- MgF<sub>2</sub>(110) surface, ligand transfer F* + Al(CH3)3 → CH3* + AlF(CH3)2, which hands CH3 to a top Mg atom (originally bonded to 5 F; already with 1 CH3 in place of as many F), A = 1.58 nm² per surface cell: ωB97M-V//r²SCAN+rVV10 (remark: not checked against measurements; a state may be metastable) net reaction energy including product desorption, relative to the separated reactants, for the lowest-energy surface form found 1.42 eV
- reaction Si2H6* → 2 SiH3* on Ni/Si-terminated NiSi(111) precovered with 1.9 (EtCp) per nm², lateral cell area: 1.54 nm²: optB88-vdW//rev-vdW-DF2 (remark: not checked against measurements) Δ<sub>r</sub>E for separately adsorbed species -1.37 eV